Calculated properties

compound	space group	functional	direct absorption edge (α = 1 μm⁻¹) [eV]	calculated blueshift of the absorption onset from the bandgap [eV]	direct absorption edge (α = 10 μm⁻¹) [eV]	direct contribution to the absorption coefficient at 589 nm [per μm]	ideal PCE at 0.5 μm absorber thickness (direct transitions only) [%]
Sn(CH3)2(SCN)2	Pmmn, orthorhombic	r2SCAN+rVV10 shifted to the HSE06 gap	5.07	0.14	5.16	0.00	0.0
Na4CaSi2Se6	C2	r2SCAN shifted to the HSE06 gap	3.72	0.03	4.10	0.00	0.5
RbS4TiY	P21/m, monoclinic	r2SCAN+rVV10 shifted to the HSE06 gap	3.22	0.17	3.34	0.00	2.8
BrCl4Ta	P-1, triclinic	r2SCAN+rVV10 shifted to the HSE06 gap	3.65	0.08	3.96	0.00	0.7
Ba3Br8Rb2	C2/m, monoclinic	r2SCAN+rVV10 shifted to the HSE06 gap	5.82	0.15	6.25	0.00	0.0
bismuth trioxide (Bi2O3)	P21/c, monoclinic	r2SCAN shifted to the HSE06 gap	3.54	0.20	4.01	0.00	1.2
I4NaO12Y	Cc, monoclinic	r2SCAN+rVV10 shifted to the HSE06 gap	4.75	0.14	5.11	0.00	0.0
K3Na2O6Pu	C2/m, monoclinic	r2SCAN shifted to the HSE06 gap	3.64	0.16	3.70	0.00	0.7
AtBiCl2	C2/m, monoclinic	r2SCAN+rVV10 shifted to the HSE06 gap	3.12	0.19	3.46	0.00	3.5
C2H4F2O6Pb2S2	C2/c, monoclinic	r2SCAN shifted to the HSE06 gap with spin–orbit coupling	5.28	0.04	5.33	0.00	0.0
K4Mn3F10	I4/mmm	r2SCAN+U shifted to the HSE06 gap	6.47	1.49	7.73	0.00	0.0
C6H18MgN4O12S2	P-1, triclinic	r2SCAN+rVV10 shifted to the HSE06 gap	6.23	0.06	6.47	0.00	0.0
C2HgNa2O6	R-3, rhombohedral	r2SCAN shifted to the HSE06 gap	4.17	0.78	4.77	0.00	0.0
Na2RaCl4	Cmcm	r2SCAN+rVV10 shifted to the HSE06 gap	6.37	0.04	6.97	0.00	0.0
MgMn3Se4	Pmn21, orthorhombic	r2SCAN+rVV10 shifted to the HSE06 gap	3.22	0.04	3.57	0.00	2.6
C30H28Cl2N4O2Pt	P-1	r2SCAN+rVV10 shifted to the HSE06 gap	3.62	0.04	3.75	0.00	0.7